First-principles data

Q: What does SOGGA give for AuAgPt2 (space group P2/m) (+2% (001) biaxial strain)?
A: The density of states within about 0.2 eV of the Fermi energy is 0.579 states/eV per atom, the mean Fermi velocity ⟨vF⟩ is 5.355 10⁵ m/s and the mean in-plane normal stress in the tension-positive convention is 6.508 GPa.

Task: estimate the vdW-DF3-opt2 result for Al2CaS4 (space group R-3m).
Answer: c13 19.18 GPa, c33 52.95 GPa, c44 13.92 GPa and ν (Hill average) 0.285

Q: What does mTASK give for ScAs3Se4Te2 (space group Cm)?
A: The harmonic average of the effective mass of holes over crystal directions is 0.388 m_0.

Q: What does DFT (r2SCAN) give for Mg4ZnO5 (space group Immm) (at 2 GPa)?
A: The mean atomic volume is 9.2 Å3/atom.